Calculated properties

According to r²SCAN on r²SCAN+rVV10 geometries, S-doped 2H-MoTe2 (P63/mmc) with 1% of Te sites substituted (2.6×10²⁰ cm⁻³) (layered bulk, neutral dopants in a periodic supercell, undoped r2SCAN+rVV10 lattice parameters, without SOC) (remark: not checked against measurements) has an energy of the conduction valley at K relative to the band edge (undoped host) of 0.138 eV, a change on doping in the energy of the conduction valley at K relative to the band edge of -0.018 eV, a depth of the valence valley at K below the valence band edge (undoped host) of 0.071 eV and a change on doping in the depth of the valence valley at K below the valence band edge of 0.014 eV.